We ran LAK on r²SCAN geometries on heavily doped Ge (Fd-3m) with Zn substituting for 0.781% of the host atoms (3.4×10²⁰ cm⁻³) (periodic neutral impurities, r2SCAN lattice of the undoped host, spin-orbit coupling neglected, conduction band minimum taken at the L point) (remark: not checked against measurements) and found that its EV − EF (undoped host with the same number of holes in jellium) is 0.321 eV.
We ran RPBE//rev-vdW-DF2 on the reaction Ni(tmeda)Cl2* → Ni(tmeda)Cl* + Cl* on Ni/Si-terminated NiSi(111) precovered with 2.6 Si per nm² (1.54 nm² cell, tmeda: tetramethylethylenediamine) (remark: the surface itself rearranges; may be bound too weakly, as this method favours another spin; further bonds break past the saddle; it binds differently on the clean surface) and found that its change in apparent activation energy relative to the clean surface, both measured from the gas phase is 0.61 eV.
When the reaction Al(C2H5)(Cp)* → Al(Cp)* + C2H5* on Al/Ru-terminated RuAl(110) is calculated with r²SCAN+rVV10//rev-vdW-DF2 (remark: this method puts whole depositions too far uphill; an adsorbate's ring lies on the surface, and has nearly left its metal; the slab's lower magnetic state isn't used), the ΔE of reaction with adsorbates at infinite separation is 0.12 eV.
When an Y dopant on a Hf site next to a N dopant on an O site in hafnon (hafnium(IV) silicate) (charge 0, spin 1, about Cs symmetry, nucleus: O with 1 Si at 1.60 Å and 2 Hf at 2.12 to 2.27 Å, 2.7 Å from the atom with the most spin, mean of 2 alike) is calculated with HSE (remark: the sign means little, as η is near 1), the quadrupolar coupling constant χ of oxygen-17 is -2.52 MHz and the ηQ is 0.98.
We ran HSE on nitrogen on the oxygen site near the interface of a-Al₂O₃ on a-InGa₃Zn₂O₈ (0.2 Å into the amorphous InGa3Zn2O8 from interface 1, at a site bonded to 1 Al + 1 Ga + 1 Zn, Fermi level at the VBM of amorphous InGa3Zn2O8, against N2 molecules and O2 molecules) (remark: one site in one model; not checked against measurements) and found that its formation energy of the 0 charge state is 4.68 eV and its formation energy of the -1 charge state is 7.12 eV.
When a surface Y atom (bonded to 5 O, and to C of the adsorbate; 0.9 Å below the adsorbate-free surface's top heavy atom) beside reacted SiMe3Cl (split into C3H9Si (on O and Y) and Cl (on Y)) on bare bixbyite Y2O3(111) (coverage 0.52 per nm²) is calculated with PBEsol ΔSCF on r²SCAN+rVV10 geometries (remark: its lab check passed, but had no case like this; its calibration, in a metal, may not carry over; other products may be lower; less sure for a transition metal in a compound), the Y 3d5/2 binding energy (referenced to the vacuum level of the adsorbate-free surface, calibrated to one measured line) is 161.03 eV.
We ran r²SCAN-D4//ωB97X-D3(BJ) on the metathesis reaction TiHI₃ + BH₃ → TiH₂I₂ + BH₂I in the gas phase (remark: not checked against measurements) and found that its enthalpy of reaction at 298 K is 122.5 kJ/mol.
We ran HSE on a P dopant on a Si site next to a B dopant on a Si site in orthorhombic disilicon dinitride oxide (space group Cmc2₁, #36) (charge +1, spin 1/2, about C1 symmetry, nucleus: O with 1 B at 1.43 Å and 1 Si at 1.62 Å, 2.47 Å from the atom with the most spin) (remark: not fully relaxed) and found that its isotropic hyperfine interaction with the oxygen-17 nucleus is -9.28 MHz, its A_dip(¹⁷O) (A∥ = A_iso + 2A_dip) is -9.16 MHz, its quadrupolar coupling constant χ of oxygen-17 is -6.75 MHz, its ηQ is 0.28, its Voronoi spin population of the atom is 0.050 electrons and its integrated s spin density inside the atomic PAW sphere is 0.002 electrons.